Calculations on an In atom (bonded to 4 O; to 5 O without the defect; 2.46 Å from the defect) at an O vacancy holding one H (charge +1; as H on metal; the missing O was bonded to 2 In and 1 Ga; nearest metals Ga at 1.9 Å, In at 2.1 Å, In at 2.5 Å, Ga at 3.3 Å and In at 3.7 Å) in amorphous InGaZnO4 of low density (4.75 g/cm³) with DFT (r2SCAN) (remark: such values missed their lab check, which had only other elements; a learned potential made the glass) yield a C_Q (e²qQ/h) of ¹¹⁵In of -192 MHz and an electric field gradient asymmetry parameter of 0.66.